When unstrained BeNi (B2, Pm-3m) is measured, the density is 6.25 g/cm³. BeNi [Pm-3m] (-0.8% (001) biaxial strain) was studied in PBEsol, where its density equals 6.541 g/cm³, its mean distance to the nearest neighbour equals 2.235 Å, its shortest distance from Be to its first shell of neighbours equals 2.235 Å, its longest distance from Be to its first shell of neighbours equals 2.235 Å and its strain normal to the (001) plane equals 1.280 %. rock-salt SrTe [Fm-3m] (-1% uniaxial strain along [111]) was studied in PBE (remark: without LO-TO splitting), where its top optical phonon equals 112 cm⁻¹.